Computed values

| Formula | Space group | Case | Theory | Computed band gap [eV] | experimental value |
|---|---|---|---|---|---|
| trigonal PdPtRb₄C₄ | P3̄m1, trigonal | biaxial ε∥ = -1.5%, (0001) plane | LDA | 1.3 | - |
| tetragonal Fe₄MnB₂P | I4/mcm, tetragonal | - | LDA | 0.0 | - |
| TiNb | R-3m | at 5 GPa | PBE | 0.0 | - |
| orthorhombic IrRu₃ | Pmm2, orthorhombic | biaxial ε∥ = +1.5%, (010) plane | WC | 0.0 | - |
| monoclinic Cd₂Y₂RbKAs₄ | Cm, monoclinic | biaxial ε∥ = +1.5%, (001) plane | PBEsol | 0.6 | - |
| monoclinic Li₅In₃O₄ | Pm, monoclinic | - | PBE | 0.4 | - |
| L10 NiPt | P4/mmm, tetragonal | pressure: 4 GPa | r2SCAN | 0.0 | Pt0.5Ni0.5 (alloy, disordered fcc, Fm-3m) at ambient pressure: band gap 0 eV (a metal, no gap) |
| rhombohedral PbAl₂BaO₆ | R32, rhombohedral | pressure: 6 GPa | PBE+D3 | 0.0 | - |
| PbTi2SnO6 | P4/mmm | - | r2SCAN+rVV10 | 1.5 | - |
| rhombohedral aluminium carbide | R3̄m, rhombohedral | biaxial ε∥ = -1.6%, (0001) plane | HSE06@PBE | 2.2 | unstrained Al4C3 (R-3m): band gap 2.0 eV (approximate value) |
| trigonal ordered Mg₀.₅Zn₀.₅O | P3m1, trigonal | uniaxial strain ∥ [112̄0]: -3% | PBE0 | 4.2 | Mg0.5Zn0.5O (alloy): band gap 4.5 eV (film) |
| cubic Ir₂TiZn | Fm3̄m, cubic | biaxial ε∥ = -2.4%, (111) plane | PW91 | 0.0 | - |